First-principles data

[r2SCAN+U] tetragonal MoO2: ⟨q_Bader⟩(Mo) = 2.37 e, ⟨q_Bader⟩(O) = -1.18 e
[r2SCAN meta-GGA] CaSc4Se5 (C2/m): ⟨q_Bader⟩(Ca) = 1.43 e, ⟨q_Bader⟩(Sc) = 1.59 e, ⟨q_Bader⟩(Se) = -1.55 e
[r2SCAN+U] Ba2FeRhO6 (Fm-3m): ⟨q_Bader⟩(Ba) = 1.59 e, ⟨q_Bader⟩(Fe) = 1.90 e, ⟨q_Bader⟩(Rh) = 1.77 e, ⟨q_Bader⟩(O) = -1.14 e
[r2SCAN+U] Sr6Ca2Mn5Fe3O24 (P2): ⟨q_Bader⟩(Sr) = 1.62 e, ⟨q_Bader⟩(Ca) = 1.64 e, ⟨q_Bader⟩(Mn) = 2.01 e, ⟨q_Bader⟩(Fe) = 1.97 e, ⟨q_Bader⟩(O) = -1.21 e
[r2SCAN+rVV10] YIn2GaBr6 (R3): ⟨q_Bader⟩(Y) = 2.07 e, ⟨q_Bader⟩(In) = 0.76 e, ⟨q_Bader⟩(Ga) = 0.70 e, ⟨q_Bader⟩(Br) = -0.72 e
[r2SCAN+U] Cs2KFeF6 (Fm-3m): ⟨q_Bader⟩(Cs) = 0.92 e, ⟨q_Bader⟩(K) = 0.89 e, ⟨q_Bader⟩(Fe) = 2.13 e, ⟨q_Bader⟩(F) = -0.81 e
[r2SCAN+rVV10] C12H10CdCl2N6S2 (P2/c): ⟨q_Bader⟩(Cd) = 1.31 e, ⟨q_Bader⟩(C) = 0.31 e, ⟨q_Bader⟩(N) = -1.08 e, ⟨q_Bader⟩(H) = 0.24 e, ⟨q_Bader⟩(S) = 0.23 e, ⟨q_Bader⟩(Cl) = -0.71 e
[r2SCAN+rVV10] MnZr6I12 (R-3): ⟨q_Bader⟩(Mn) = -2.15 e, ⟨q_Bader⟩(Zr) = 1.56 e, ⟨q_Bader⟩(I) = -0.60 e
[r2SCAN+U] LiNiO2 (C2/m): ⟨q_Bader⟩(Li) = 0.90 e, ⟨q_Bader⟩(Ni) = 1.43 e, ⟨q_Bader⟩(O) = -1.17 e
[r2SCAN meta-GGA] Ti12In3Sn (Pmmm): ⟨q_Bader⟩(Ti) = 0.58 e, ⟨q_Bader⟩(In) = -1.70 e, ⟨q_Bader⟩(Sn) = -1.84 e
[r2SCAN meta-GGA] Sc3Ti (P63/mmc): ⟨q_Bader⟩(Sc) = 0.77 e, ⟨q_Bader⟩(Ti) = -2.26 e
[r2SCAN meta-GGA] Co2ZnAl3 (P4/mmm): ⟨q_Bader⟩(Co) = -2.21 e, ⟨q_Bader⟩(Zn) = -0.83 e, ⟨q_Bader⟩(Al) = 1.75 e